Simulation summary

| compound | system | theory | remark | ¹⁷O NMR quadrupolar coupling parameter C_Q [MHz] |
|---|---|---|---|---|
| Ga2O3 in the amorphous phase | O atom (bonded to 3 Ga; 2.66 Å from the defect) (the higher in coupling of 2 such) at an O vacancy holding one H (charge -1; as H on metal; the missing O was bonded to 3 Ga; nearest metals Ga at 1.5 Å, Ga at 1.8 Å, Ga at 2.2 Å, Ga at 3.3 Å and Ga at 3.4 Å) | HSE06 on r2SCAN geometries | such values missed their lab check; a learned potential made the glass; metals trap two of the electrons | 6.89 |